Computed values

| Compound | Space group | Method | Result |
|---|---|---|---|
| CrTi3Sb2(PO4)6 | P1 | r2SCAN+U | calculated band gap 0.58 eV |
| Gd3Mg2Sb3O14 | R-3m | DFT (r2SCAN) | field gradient Vzz (Gd) -14.7 ×10²¹ V/m²; field gradient's asymmetry (Gd) 0.69; quadrupole coupling size (Gd) 450 MHz; highest NQR line (Gd) 242 MHz; field gradient Vzz (Sb) -15.4 ×10²¹ V/m²; field gradient's asymmetry (Sb) 0.23 |
| CsGa2Bi2 | I4/mmm | r2SCAN+rVV10 | states at Fermi level with spin-orbit coupling 0.17 per eV per atom |
| RbLiMnBr4 | P21/m | r2SCAN+U+rVV10 | electron mass (along b) 0.51 m_e; electron mass (at 7° from [10−1]) 0.53 m_e; electron mass (at 12° from [101]) 0.63 m_e |